Computed values

Compound & Case & Functional & Remark & log10 of net reaction events per site per second at 150 °C, disregarding competing reactions & log10 of net reaction events per site per second at 250 °C, disregarding competing reactions & log10 of net reaction events per site per second at 350 °C, disregarding competing reactions \\
\hline
Ru(0001), with a quarter layer of O in hcp hollows (2×2) & reaction HfCl4 → HfCl3* + Cl* at a full inhibitor layer of (dimethylamino)trimethylsilane (bound by SiMe3(NMe2) → SiC3H9* + C2H6N*; 1.1 per nm²), less one molecule per cell,, 1.76 nm² cell, gas at 10 Pa & transition-state theory on r²SCAN+rVV10 & not checked against measurements; the product can fall back, so it assumes a further step that takes 1 s; with estimated vibrations & -3.7 & -3.0 & -2.4 \\
bare Co(0001) surface & reaction [C6H5N]H* + CoCp(CO)2 → [C6H5N]Co(CO)2* + CpH (CoCp(CO)2 = dicarbonyl(cyclopentadienyl)cobalt) at a full inhibitor layer of aniline (bound by aniline → C6H6N* + ½ H2; 2.0 per nm²), less one molecule per cell,, 1.47 nm² slab cell, gas phase at 10 Pa & transition-state theory on r²SCAN+rVV10 & not checked against measurements; a structure isn't fully relaxed; other bonds change too; the product can fall back, so it assumes a further step that takes 1 s; with estimated vibrations & -7.3 & -3.4 & -0.4 \\
a-HfO2 (6.7 OH/nm²) & reaction [C6H4N3]* + Hf(NMe2)4 → NMe2* + [C6H4N3]Hf(NMe2)3* (Hf(NMe2)4 = tetrakis(dimethylamido)hafnium) at a full inhibitor layer of benzotriazole (bound by benzotriazole + OH* → C6H4N3* + H2O; 4.2 per nm²), less one molecule per cell,, 1.19 nm² slab cell, gas phase at 10 Pa & transition-state theory on HSE06-D3(BJ)//r²SCAN+rVV10 & not checked against measurements; from a constrained structure, not a true saddle; in the adsorbed product the ligand only bridges to the surface; one patch of a glass that a learned potential made; the product can fall back, so it assumes a further step that takes 1 s; the top is only an upper limit; the top may be a constrained point on the way into the layer; the top of the way in, as none of the reaction's own was located; with estimated vibrations & -13.4 & -12.8 & -14.0 \\
TiN (100), bare & reaction [C2H5O]* + Mo(cht)(CO)3 → [C2H5O]Mo(cht)(CO)2* + CO (Mo(cht)(CO)3 = tricarbonyl(cycloheptatriene)molybdenum) at a full inhibitor layer of ethanol (bound by EtOH → C2H5O* + ½ H2; 6.7 per nm²), less one molecule per cell,, 1.78 nm² slab cell, gas phase at 10 Pa & transition-state theory on optB88-vdW//r²SCAN+rVV10 & not checked against measurements; a spectator ligand has slipped on or left its metal; its electronic state is in doubt; no saddle was found; the products lie above the transition state; with estimated vibrations & -19.5 & -15.7 & -13.1 \\